First-principles data

Sc2Te3 (space group Fddd), Na in an interstitial position
functional: a hydrogen-like model (on r2SCAN+rVV10's band mass)
remark: a hydrogen-like estimate
donor CTL below the CB minimum: 0.01 eV
depth of the defect's deepest level from the nearer band edge: 0.01 eV

GaAl3O6 (space group P-1), Ga on Al's site
functional: r2SCAN, against HSE06's band edges
donor CTL below the CB minimum: 5.04 eV
depth of the defect's deepest level from the nearer band edge: 0.72 eV

Mg2GaSbN4 (space group Pmn21), Mn atom occupying a Mg lattice site
functional: r2SCAN, against HSE06's band edges
donor CTL below the CB minimum: 1.23 eV
depth of the defect's deepest level from the nearer band edge: 1.23 eV

InSiAs (space group Imm2), Cl in an interstitial position
functional: r2SCAN+rVV10, against HSE06's band edges
donor CTL below the CB minimum: 0.23 eV
acceptor ionization energy: 0.94 eV
depth of the defect's deepest level from the nearer band edge: 0.23 eV